Computed values

r2SCAN run on Sr4SnTe5 in I4/mmm finished: volume = 36.8 Å³ per atom
r2SCAN run on CsRbZnTe in I-4m2, no. 119 (remark: doubtful: two programs disagree under PBEsol) finished: volume = 42.7 Å³ per atom
PET-MAD-S 1.6 (machine-learned potential) run on NbGeP in P4/nmm, no. 129 finished: volume = 16.1 Å³ per atom
LDA run on CsK2As in Fm-3m, no. 225 finished: volume = 31.9 Å³ per atom
LDA run on SrTaNO2 in P4mm, no. 99 finished: volume = 12.9 Å³ per atom
PET-OMAD-S (machine-learned potential) run on Y2ZrN3 in P-3m1, no. 164, pressurized to 16 GPa finished: volume = 12.3 Å³ per atom
PET-OMat-S+D3(BJ) (machine-learned potential) run on Sc2GaN3 in C2/c finished: volume = 10.8 Å³ per atom
MACE-MPA-0 (machine-learned potential) run on Mg2Hg2Se3Te in R3m, no. 160 finished: volume = 30.9 Å³ per atom
BEEF-vdW run on SrCaZnBiAs in Cmc21 finished: volume = 29.3 Å³ per atom
rVV10 run on LuScTe2BrCl in Pmm2, no. 25, biaxially strained by -1.5% in the (001) plane finished: volume = 30.8 Å³ per atom
HSE06 run on NaBiOTe in P4/nmm, no. 129 finished: volume = 22.3 Å³ per atom
SevenNet-l3i5 (machine-learned potential) run on YScHf in I4mm, no. 107 finished: volume = 25.9 Å³ per atom